DFT results

At the r2SCAN+rVV10 level, acetylacetone (enol) adsorbed on a-SiO2 (4.1 OH/nm²) (supercell area of 1.45 nm²) (remark: one patch of a glass that a learned potential made; the slab has a lower form) shows a change in the cell's dipole moment on adsorption (positive if its positive end points outward) of 0.11 e Å, a ΔZPE for adsorption of 0.05 eV and an entropy change upon adsorption within the harmonic approximation, T = 250 °C, p = 1 bar of -190 J/(mol K).